Computed values

The reaction O-InMe2* + H2O → O-InMe(OH)* + CH4 (co-reactant's ligand exchange; following O-H* + InMe3 → O-InMe2* + CH4; the grafted In is bonded to one O and one OH of the surface) on α-cristobalite SiO2(101) with 4.9 single silanols per nm² (1.63 nm² cell) was studied in r2SCAN+rVV10, where its lower bound on the TS imaginary frequency equals 1093 1/cm. Within r2SCAN+rVV10, the etch step F2(g) → F (on a further Si and a further Si) + F (on the site's neighbour Si), with the surface's Si-Si parted (the first reaction of F2 near the Si-Si dimer bond of (*O)2(*SiF)SiF; O inserted in two of its back bonds) on Si(100)-(2×1), with one F on each dimer atom (1.18 nm² cell) (remark: so low a frequency is only rough) is found to have a TS imaginary frequency (lower bound) of 61 1/cm. The etch step (*Ge)3GeF + HF(g) + H2O(g) → (*Ge)2GeF2 + *GeH + H2O(g) (HF breaking the Ge-Ge back bond, with H2O as the proton's relay) on Ge(111), with one H on each top Ge atom (1.25 nm² cell) was studied in r2SCAN+rVV10, where its TS imaginary frequency (lower bound) equals 953 1/cm. The etch step (*N)2(*NH)SiBr + HF(g) + H2O(g) → (*N)2(*NH)SiF + HBr(g) + H2O(g) (HF replacing Br, with H2O as the proton's relay) on β-Si3N4(0001) with surface group densities of 6.0 nm⁻² for NH2 and 6.0 nm⁻² for NH (supercell cross-section 1.50 nm²) was studied in r2SCAN+rVV10 (remark: the saddle covers only part of the step; so low a frequency is only rough), where its TS imaginary frequency (lower bound) equals 60 1/cm.